Simulation summary

formula & system & method & remark & result \\
\hline
otherwise H-covered Si(110) & reaction AsH3(g) → AsH2* + H* (dissociative adsorption) at two top atoms that surface each other across a trough (bare Si and bare Si), 1.25 nm² cell & rev-vdW-DF2//r2SCAN+rVV10 & not checked against measurements & adsorption energy of the reactant before it reacts (negative values mean binding) -0.25 eV; energy change on going from the separated reactants to the product -2.61 eV \\
hydroxylated (101) surface of α-cristobalite SiO₂, 4.9 OH nm⁻², all single silanols & reaction O-Hf(MeCp)2(OMe)* + H2O → O-Hf(MeCp)(OH)(OMe)* + MeCpH (co-reactant's ligand exchange; following O-H* + Hf(MeCp)2Me(OMe) → O-Hf(MeCp)2(OMe)* + CH4; the grafted Hf is bonded to one O of the surface), surface cell area 1.63 nm² & r2SCAN+rVV10 & not checked against measurements & adsorption energy of the reactant before it reacts (negative values mean binding) -0.76 eV; reaction energy from separated reactants to separated products 0.35 eV; energy change from the separated reactants to the separated products, at the energetically preferred site found -0.07 eV; reaction energy ΔE, separated reactants → adsorbed products (before desorption) -0.34 eV; product desorption energy 0.68 eV \\